HSE06 ΔSCF on r2SCAN geometries predicts that the O atom (of those within 4 Å) whose 1s level changes most at interstitial H (charge -1) in amorphous phase of In-Ga-Zn-O with 3:2:1 cation stoichiometry (remark: not checked against measurements; a learned potential made the glass; some sites aren't minima in HSE06; some sites include a lasting rearrangement of the glass; most sites probably have a lower form) has a scatter (1σ) of the core-level O 1s binding-energy shift (over 32 sites) of 0.41 eV.
r2SCAN ΔSCF on r2SCAN+rVV10 geometries gives an S atom (bonded to C, and to Ru of the surface) of intact adsorbed COS on pristine Ru(0001) (coverage 0.99 per nm²) (remark: its lab check passed, but had no case like this; at best metastable, as a reacted form is lower) a core-level S 2p3/2 binding energy (from the Fermi level, calibrated to one measured line) of 163.63 eV.
rev-vdW-DF2 gives the band of the O-C stretch of CH3 bonded to O (the 2nd highest in wavenumber of 3 such; one mode per cell) at the reacting site before the step O-H* + O-Hf(OMe)3* → (O)2Hf(OMe)2* + MeOH (earlier: Hf(OMe)4 monomer binds at O-H and loses OMe as MeOH) on OH-terminated amorphous SiO2 (4.1 OH nm⁻²) (1.5 nm² cell) (remark: such values missed their lab check in r2SCAN+rVV10; one small patch, and a learned potential made the glass) a harmonic wavenumber of 1113 cm-1.
transition-state theory on r2SCAN+rVV10 predicts that the etch step (*C)3CH + H(g) → (*C)2CH2 + *C• (H• breaking the C-C back bond) on diamond(111) with one H on each top C atom (0.88 nm² cell) (remark: this method missed its lab check on barriers; a lower path may exist; semilocal DFT tends to lower or remove radicals' barriers) has a log10 of the rate of crossing the barrier in s⁻¹ (from the gas at 1 Torr, per free site, 25 °C) of -30.6, a log10 of the rate of crossing the barrier in s⁻¹ (from the gas at 1 Torr, per free site, 250 °C) of -15.4, a log10 of the rate of crossing the barrier in s⁻¹ (from the gas at 1 Torr, per free site, 600 °C) of -7.3 and a log10 of the rate constant of crossing the barrier in s⁻¹ (from the adsorbed state, 25 °C) of -25.7.
r2SCAN+rVV10 predicts that the reaction Si-H* + Ti(OMe)4 → Si-Ti(OMe)3* + MeOH (ligand exchange on a hydrogen-ended surface) on 2×1-reconstructed Si(100) surface with each dimer atom capped by a single hydrogen atom (1.18 nm² cell) (remark: not checked against measurements) has an adsorption energy before reaction (negative if bound) of -0.55 eV, a reaction energy (from the separated reactants to the separated products) of 0.65 eV, a reaction energy (from the separated reactants to the adsorbed products, before desorption) of -0.02 eV and a desorption energy of the gaseous product of 0.67 eV.
r2SCAN+rVV10 predicts that polar o-ZrO2 co-doped on the cation sublattice with Al (6.25%) and Ta (6.25%) ((001) film at 0% biaxial strain, one quasi-random Zr28Al2Ta2O64 cell, uniform polarization reversal with oxygen crossing the cation planes, through Pbcm) has a volume per cation site (at the transition state) of 32.71 Å³ and a theoretical band gap (at the transition state) of 4.08 eV.
HSE06 + transition-state theory with a kT/h prefactor gives a non-defective Si-O bond near the interface of a nitrided SiO2 layer on Si(001) (0.9 Å into the amorphous SiO2 from interface 1, total charge 0, reaction: among the atoms of Si-O + HF, a step that breaks F-H and forms Si-F and O-H) (remark: one path at one site in one model; a more direct path may be much lower; not checked against measurements) a log10 of the zero-point-corrected forward rate per second (at 125 °C) of -8.6, a log10 of the zero-point-corrected forward rate per second (at 400 °C) of 0.4, a log10 of the zero-point-corrected reverse rate per second (at 125 °C) of 5.5 and a log10 of the zero-point-corrected reverse rate per second (at 400 °C) of 8.7.
rev-vdW-DF2 gives H* on Mo(110) at an acac* precoverage of 1.7 nm⁻² (1.75 nm² cell, acac: acetylacetonate) (remark: this method missed its lab check on clean surfaces; the search may have missed a lower arrangement of the layer) a formation energy (against H2(g)) of -0.78 eV.
RPBE//r2SCAN+rVV10 predicts that the reaction H(surface) + HCl(g) → Cl(surface) + H2(g) on mixed H/Cl-terminated Ge(100)-(2×1), made from the one-H-per-dimer-atom surface by replacing 4.7 H per nm² with Cl (1.28 nm² cell) (remark: r2SCAN+rVV10 missed its lab check on metals) has a mean reaction energy (from zero up to this coverage) of -0.47 eV and a mean reaction energy (from 3.1 per nm² up to this coverage) of -0.37 eV.
HSE06 ΔSCF predicts that an added F atom (bonded to 1 Si at 1.60 Å; 0.9 Å into the amorphous SiO2 from the Si/SiO2 interface at the channel's lower face) at a Si dangling bond (backed by two Si and one O) with added F (charge 0; 0.2 Å into the amorphous SiO2 from the Si/SiO2 interface at the channel's lower face) in a stack of Si(001)/nitrided SiO2/HfO2 stack (remark: atoms' shifts narrowly missed their lab check; one small model of the interface) has a core-level F 1s binding energy (from the valence band maximum of Si, calibrated to one measured line) of 685.35 eV.
ωB97M-V//ωB97X-D3(BJ) gives the gas-phase ion-pair formation e⁻ + W(NtBu)2(NMe2)2 → W(NtBu)2(NMe2)⁻ + NMe2⁺ (rearranged) + e⁻ (remark: not checked against measurements; far from the other functionals) a thermochemical threshold energy at 0 K of 8.10 eV.
r2SCAN+rVV10 + spin-orbit coupling gives In adatom defect on a suspended 1T-HfSe2 monolayer (remark: a shallow level, mostly set by the cell's size; depends on the cell's size; such values missed their lab check) a transition level above valence band (+1/0) of 0.58 eV, a transition level below conduction band (+1/0) of 0.20 eV and a transition level relative to the vacuum level (+1/0) of -5.13 eV.
HSE06 on r2SCAN geometries predicts that an O atom (bonded to 2 In and 2 Ga at 1.88 to 2.27 Å) in amorphous indium-gallium oxide (1:2 In:Ga) (defect-free, quenched sample 4) (remark: such values missed their lab check; a learned potential made the glass) has a quadrupole coupling C_Q of ¹⁷O of 1.72 MHz.
r2SCAN on HSE06 geometries predicts that Cl on O's site next to Hf on Zr's site in monoclinic ZrO2 in P21/c (charge 0, spin 1/2, on the O site with 3 Zr at a mean 2.09 Å, about C1 symmetry, nucleus: Zr with 7 O at 2.06 to 2.30 Å, 3.3 Å from the atom with the most spin) (remark: hardly checked against measurements for such a metal; the orbital term is left out, and may be large; the isotropic part lacks core polarization; in a test radical the isotropic part was over 25% off the all-electron value) has an axial ⁹¹Zr hyperfine coupling b (A∥ = a + 2b) of -0.69 MHz.
r2SCAN+rVV10 predicts that an Al atom (in AlCl2; bonded to 2 Cl, and to Si of the surface) of the adsorbed product of the step Si-H* + AlCl3 → Si-AlCl2* + HCl on H:Si0.5Ge0.5(100)-(2×1) with both atoms of every dimer singly H-terminated (coverage 0.82 per nm²) (remark: one random arrangement of the alloy; the product may have lower forms) has a shortest bond length Al-Cl of 2.09 Å, a longest bond length Al-Cl of 2.10 Å, a bond length Al-Si (to the surface) of 2.40 Å and a height above the adsorbate-free surface's top heavy atom of 2.1 Å.
r²SCAN predicts that an O atom (bonded to 3 In and 1 Ga; 3.63 Å from the defect) at an O vacancy holding two H (charge 0; as two H on metals; the missing O was bonded to 1 In and 2 Ga; nearest metals Ga at 1.9 Å, Ga at 2.0 Å, In at 2.5 Å, In at 3.1 Å and In at 3.3 Å) in amorphous indium-gallium oxide (2:1 In:Ga) (remark: not checked against measurements; a learned potential made the glass; with the core hole its sign may differ) has an initial-state O 1s binding-energy shift (relative to its element's mean in the defect-free film) of -0.50 eV and an initial-state O 1s binding-energy shift (relative to the same atom without the defect) of -0.08 eV.